DFT results

Al-for-Nb substitution in amorphous Ni60Nb40 (mean across local environments, one per site) was studied in DFT (r2SCAN) (remark: not checked against measurements; a learned potential made the glass; only 2 sites gave a value; sites were chosen for an easy hop of the host's atom), where its binding energy to a neighbouring Nb vacancy (positive if they attract) equals -0.10 eV and its barrier to hop into a neighbouring Nb vacancy equals 0.43 eV. Within PBEsol on r²SCAN geometries, W-for-Nb substitution in amorphous Ni60Nb40 (mean across local environments, one per site) (remark: not checked against measurements; a learned potential made the glass; only 2 sites gave a value; sites were chosen for an easy hop of the host's atom) is found to have a binding energy to a neighbouring Nb vacancy (positive if they attract) of -0.13 eV and a barrier to hop into a neighbouring Nb vacancy of 1.29 eV. Within DFT (r2SCAN), Ag-for-Nb substitution in amorphous NbN (mean across local environments, one per site) (remark: not checked against measurements; a learned potential made the glass; some hops differ from the host atom's; sites were chosen for an easy hop of the host's atom) is found to have a binding energy to a neighbouring Nb vacancy (positive if they attract) of 0.42 eV.